amorphous InGaZnO4 with a low mass density of 5.53 g cm⁻³, Zn atom (bonded to 3 O; to 4 O without the defect; 2.70 Å from the defect) at an O vacancy holding one H (charge +1; as H on metal; the missing O was bonded to 2 In and 1 Zn; nearest metals In at 2.1 Å, In at 2.1 Å, Zn at 2.7 Å, Zn at 3.6 Å and Zn at 3.6 Å) | LAK on r2SCAN geometries (remark: such values missed their lab check; a learned potential made the glass) | ⁶⁷Zn NQCC (C_Q) 55.5 MHz